compound; space group; system; functional; result
Ti₅Ga₄; P6₃/mcm, no. 193; (10-10) facet; RPBE; "E_ads(O) from RPBE -3.23 eV; ΔE_ads(CO) at the RPBE level -2.46 eV; relative adsorption energy E_ad(O) − E_ad(CO) at the RPBE level -0.77 eV"
arsenopyrite-type RuSbS; -; -; the study of doping limits (r2SCAN, against HSE06's band edges); "n-type doping limit below the CBM -0.20 eV; E_F − E_V at the p-type doping limit -0.39 eV"
Ag2ZnSiS4; Pc; -; r2SCAN+rVV10; bulk elastic modulus 71 GPa
La₁₆MnO₁₆Se₃S₈; Fmm2, no. 42; -; r2SCAN; "shear modulus 37 GPa; E-modulus 96 GPa"
ordered BeGeAs₀.₅P₁.₅; C2, no. 5; -; r2SCAN+rVV10; "theoretical density 3.84 g/cm3; decomposition energy ΔE_d (compound minus competing phases) 3 meV/atom; cohesive energy 4.02 eV/atom"
CaSnO3; Pnma; -; r2SCAN; "self-trapped hole level depth 1.68 eV; self-trapped hole (STH) binding energy 0.582 eV"
BiSbTe₃; P2/m, no. 10; titanium on the bismuth site; the study of a defect in HSE06 (with r2SCAN+rVV10's lattice and size correction); "donor level below the CBM (HSE06) 0.58 eV; distance of the deepest charge transition level from the closer band edge, calculated with HSE06 0.06 eV"
Hf₃SiC; Cmcm, no. 63; -; r2SCAN; formation energy from the elements -0.9 eV/atom